{"formula": "AgCu2Sn", "sg": "Cmcm", "xc": "DFT (PBEsol)", "cell length a [Å]": 5.835, "b [Å]": 9.571, "c lattice constant [Å]": 4.390, "density [g/cm^3]": 9.583, "average nearest-neighbor distance [Å]": 2.678, "minimum interatomic distance [Å]": 2.662}
{"formula": "thorium digermanide", "sg": "Cmmm", "case": "(1 0 0) surface plane, 6.0 Å film", "xc": "r2SCAN+D3(BJ)-ATM", "N(E) within ~0.2 eV of EF [states/eV per atom]": 0.855}
{"formula": "ZnGaAlO4", "sg": "Imma", "xc": "HSE06 hybrid DFT", "computed widest gap in the density of states around EF [eV]": 5.118, "computed ε(lowest unoccupied) − ε(highest occupied) [eV]": 5.118}
{"formula": "SnGe2S3", "sg": "P3m1", "case": "(11-20) surface plane, 7.7 Å film", "xc": "DFT-LDA", "remark": "doubtful: it includes the strain energy of another functional's geometry", "surface energy per unit area [J/m²]": 0.37}
{"formula": "GST124", "sg": "R3m", "case": "two-dimensional crystal, 2 layers", "xc": "rev-vdW-DF2", "remark": "doubtful", "E_vac − EF [eV]": 4.41}
{"formula": "RuCoSi2Sb2", "sg": "R3m", "case": "(11-20) surface plane, 6.2 Å film", "xc": "DFT (PBEsol)", "N(E) within ~0.2 eV of EF [states/eV per atom]": 0.534}
{"formula": "In3P2Sb", "sg": "P2", "case": "neutral P interstitial, 24-atom cell", "xc": "LAK", "computed widest gap in the density of states around EF [eV]": 0.522, "computed ε(lowest unoccupied) − ε(highest occupied) [eV]": 0.000}
{"formula": "K2La2ZrSn3O12", "sg": "I4mm", "xc": "DFT (PBE)", "remark": "doubtful: the cell and its end members may not have kept one structure", "ΔE_mix vs. P4/mmm KLaSn2O6 and P4/mmm KLaZr2O6 [meV per atom]": -11.33}
{"formula": "Bi2In2As3Br3", "case": "neutral Br vacancy defect (site 3 of 3) in a sheet, 20-atom cell", "xc": "r2SCAN meta-GGA", "remark": "doubtful", "E_vac − EF [eV]": 4.61}
{"formula": "HfSnS4", "sg": "C2/m", "case": "two-dimensional crystal, 1 layer", "xc": "rSCAN", "computed Eg^dir [eV]": 1.390}
{"formula": "Pt2Mo-type VNi2", "xc": "DFT-LDA", "N(E) within ~0.2 eV of EF [states/eV per atom]": 0.898, "⟨vF⟩ [10⁵ m/s]": 3.360}
{"formula": "Ga2Al2PAs3", "sg": "P-4m2", "case": "Se on the P site, 1 in 4", "xc": "DFT (PBEsol)", "computed widest gap in the density of states around EF [eV]": 0.986, "computed ε(lowest unoccupied) − ε(highest occupied) [eV]": 0.000}
{"formula": "rock-salt TiN", "sg": "Fm-3m", "case": "(001) surface, 8.5 Å film", "xc": "DFT (PBEsol)", "E_vac − EF [eV]": 2.90, "expt.": "TiN (Fm-3m): work function 4.6 eV"}
{"formula": "Cs2CdHgF6", "sg": "Fm-3m", "xc": "DFT (PBE)", "Voigt–Reuss–Hill shear modulus [GPa]": 18.72, "isotropic Young's modulus in the Voigt–Reuss–Hill (VRH) scheme [GPa]": 50.10, "highest zone-center phonon frequency of the computed cell [cm^-1]": 422.2, "ΔE_mix vs. Pm-3m CsHgF3 and Pm-3m CsCdF3 [meV per atom]": 0.343}
{"formula": "TaFe2", "sg": "P63/mmc", "case": "Zn substituting for Fe (site 2 of 2), 4.17% Zn", "xc": "DFT (PBEsol)", "remark": "doubtful", "cell length a [Å]": 4.710, "c lattice constant [Å]": 7.772, "avg. dopant–NN distance (6 neighbors) [Å]": 2.430, "change in average atomic volume [%]": 1.028}
{"formula": "zircon-type hafnium silicate", "case": "(1 1 0) surface plane, 9.3 Å film", "xc": "revPBE", "remark": "doubtful: it includes the strain energy of another functional's geometry", "surface energy per unit area [J/m²]": 1.10}